Calculated properties

| Crystal | Symmetry | System | Method | Result |
|---|---|---|---|---|
| Ag5Li | No. 47 | - | HSE06 | computed band gap Eg 0.00 eV |
| LiZrPtIn | F-43m | - | WC | computed band gap Eg 1.12 eV |
| Nb5Al3 | No. 65 | - | PBEsol | bulk elastic modulus 160 GPa |
| RuIrAu2 | No. 119 | - | PBEsol+DMFT | max. long-lived d moment (PM state) 0.389 μB; maximum short-time (τ = 0) d-shell moment 1.623 μB |
| ordered ZrS1.5Te0.5 | No. 156 | biaxially strained by +1% in the (0001) plane | rVV10 | mean density of states in a window of roughly ±0.2 eV centred on EF 0.262 states/eV per atom; E_strain 1.637 meV atom⁻¹; average in-plane normal stress (+ tensile, − compressive) 1.125 GPa |
| LaZrC | Pmmn | - | r2SCAN | EPC constant λ 0.468; mean free path of electrons at 300 K 3.324 nm |
| BeZn3Te4 | No. 121 | biaxially strained by -1% in the (001) plane | OFR2 | cell volume per atom 26.1 Å3/atom |
| SrZn3Ga | No. 107 | - | PET-OMat-S (machine-learned potential) | bulk elastic modulus 46 GPa |